r²SCAN predicts that an O atom (bonded to 1 In, 1 Ga and 1 Zn at 1.82 to 2.13 Å) in amorphous InGaZnO₄ quenched at 3 K/ps (pristine, quenched model 3) (remark: such values missed their lab check; a learned potential made the glass) has a quadrupole coupling C_Q of ¹⁷O of 4.57 MHz and a field-gradient asymmetry η of 0.65.

r²SCAN gives an O atom (bonded to 4 Zn at 1.97 to 2.02 Å) in amorphous indium-zinc oxide (1:3 In:Zn) (pristine, quenched model 3) (remark: such values missed their lab check; a learned potential made the glass) a quadrupole coupling C_Q of ¹⁷O of -2.21 MHz and a field-gradient asymmetry η of 0.41.

r²SCAN gives an O atom (bonded to 3 Ga; 3.30 Å from the defect) at an O vacancy (charge +2; the missing O was bonded to 3 Ga; nearest metals Ga at 2.2 Å, Ga at 2.3 Å, Ga at 2.7 Å, Ga at 3.3 Å and Ga at 3.8 Å) in Ga₂O₃ in the amorphous state (remark: such values missed their lab check; a learned potential made the glass) a quadrupole coupling C_Q of ¹⁷O of 5.58 MHz and a field-gradient asymmetry η of 0.35.

HSE06 on r2SCAN geometries gives an O atom (of a hydroxyl; neighbours Zn at 1.95 Å (which has 4 O), Ga at 2.04 Å (5 O), In at 2.62 Å (4 O); H at 0.981 Å; 0.98 Å from the defect) at interstitial H (charge -1; as a hydroxyl; nearest metals Zn at 2.4 Å, Ga at 2.6 Å, Ga at 2.7 Å, Zn at 3.0 Å and Ga at 3.0 Å) in amorphous indium gallium zinc oxide with an atomic ratio of In:Ga:Zn = 1:1:2 (remark: such values missed their lab check; a learned potential made the glass; metals trap two of the electrons, and in HSE06 such forms are almost never as stable as charge +1) a quadrupole coupling C_Q of ¹⁷O of -6.02 MHz and a field-gradient asymmetry η of 0.75.

LAK on r2SCAN geometries gives an O atom (bonded to 2 In and 2 Zn; 3.45 Å from the defect) at an O vacancy holding one H (charge -1; as H on metal; the missing O was bonded to 1 Ga and 2 Zn; nearest metals In at 1.6 Å, In at 1.8 Å, Zn at 1.9 Å, Zn at 3.5 Å and In at 3.6 Å) in amorphous indium gallium zinc oxide with an atomic ratio of In:Ga:Zn = 5:1:3 (remark: such values missed their lab check; a learned potential made the glass; it may ionize in a larger cell; metals trap two of the electrons, and in HSE06 such forms are almost never as stable as charge +1) a quadrupole coupling C_Q of ¹⁷O of -2.42 MHz.

LAK on r2SCAN geometries gives an O atom (bonded to 2 In and 2 Zn; 3.34 Å from the defect) at an O vacancy (charge 0; the missing O was bonded to 2 In and 2 Zn; nearest metals Zn at 1.6 Å, In at 1.9 Å, In at 2.2 Å, Zn at 2.4 Å and In at 3.5 Å) in amorphous indium gallium zinc oxide with an atomic ratio of In:Ga:Zn = 2:1:1 (remark: such values missed their lab check; a learned potential made the glass) a quadrupole coupling C_Q of ¹⁷O of 1.40 MHz.

HSE06 on r2SCAN geometries gives an O atom (bonded to 1 In and 3 Zn; 3.49 Å from the defect) at interstitial H (charge +1; as a hydroxyl; nearest metals Zn at 2.5 Å, In at 2.6 Å, In at 2.6 Å, Zn at 2.6 Å and Zn at 2.9 Å) in amorphous indium-zinc oxide (1:1 In:Zn) (remark: such values missed their lab check; a learned potential made the glass; includes a lasting rearrangement of the glass) a quadrupole coupling C_Q of ¹⁷O of 3.53 MHz.

LAK on r2SCAN geometries predicts that an O atom (neighbours Ga at 1.91 Å (which has 5 O), In at 2.04 Å (5 O), In at 2.19 Å (6 O); 3.23 Å from the defect) at an O vacancy holding one H (charge -1; as H on metal; the missing O was bonded to 3 In; nearest metals In at 2.1 Å, In at 2.1 Å, In at 2.2 Å, Ga at 3.3 Å and In at 3.3 Å) in amorphous In-Ga-Zn oxide (In:Ga:Zn = 2:1:2) (remark: such values missed their lab check; a learned potential made the glass; metals trap two of the electrons, and in HSE06 such forms are almost never as stable as charge +1) has a quadrupole coupling C_Q of ¹⁷O of 4.46 MHz and a field-gradient asymmetry η of 0.84.

r²SCAN gives an O atom (bonded to 3 In and 1 Ga at 1.92 to 2.41 Å) in amorphous In-Ga oxide (In:Ga = 3:1) (defect-free, quenched sample 4) (remark: such values missed their lab check; a learned potential made the glass) a quadrupole coupling C_Q of ¹⁷O of -4.01 MHz and a field-gradient asymmetry η of 0.58.

r2SCAN with semicore states gives an O atom (bonded to 2 Ga and 1 Zn at 1.82 to 1.98 Å) in amorphous indium gallium zinc oxide with an atomic ratio of In:Ga:Zn = 2:2:1 (pristine, quenched model 4) (remark: such values missed their lab check; a learned potential made the glass) a quadrupole coupling C_Q of ¹⁷O of 5.16 MHz.

r²SCAN gives an O atom (bonded to 2 In and 2 Zn at 2.03 to 2.26 Å) in amorphous In-Ga-Zn oxide (In:Ga:Zn = 4:2:3) (defect-free, quenched sample 4) (remark: such values missed their lab check; a learned potential made the glass) a quadrupole coupling C_Q of ¹⁷O of 2.43 MHz and a field-gradient asymmetry η of 0.83.

r2SCAN with semicore states predicts that an O atom (bonded to 1 In and 2 Ga at 1.83 to 2.10 Å) in amorphous In-Ga-Zn oxide (In:Ga:Zn = 1:3:2) (defect-free, quenched sample 5) (remark: such values missed their lab check; a learned potential made the glass) has a quadrupole coupling C_Q of ¹⁷O of 4.65 MHz.